First-principles data

Compound & Space group & System & experimental value & Functional & Remark & Electron affinity [eV] \\
\hline
rhombohedral BiF$_{4}$Na & No. 166 & (11-20) facet, 8.0 Å slab & - & DFT-PBE & - & 2.1 \\
Cd$_2$SSe & Pmn2$_1$ & (100) surface, 6.3 Å thick & - & DFT (r2SCAN) & - & 4.0 \\
Bi$_2$Te$_2$Se & R3m & atomically thin sheet, 2L & - & HSE06@PBE & doubtful & 4.1 \\
cubic GeTe & Fm$\bar{3}$m & (100) surface, 17.9 Å thick & GeTe (R3m): electron affinity = 4.2 eV (2e+20 carriers per cm³, from Al-Al2O3-GeTe junction, tunnelling) & PBEsol+SOC & doubtful: the cells may differ in a second way, such as a distortion that only some of them made, so their differences needn't come from the stated change & 3.9 \\
NaSbTe2 & R-3m & (11-20) surface, 6.5 Å film & - & DFT (LDA) & - & 4.5 \\
wurtzite GaSb & P63mc & (11-20) surface, 12.9 Å film & GaSb (F-43m): electron affinity = 4.1 eV & DFT-PBEsol & - & 4.0 \\
Mg2SiSe6S & R3 & sheet, 2 layers & - & DFT (LDA) & doubtful & 5.3 \\
ZnSnBr$_6$ & - & atomically thin sheet & - & DFT-PBE & - & 4.9 \\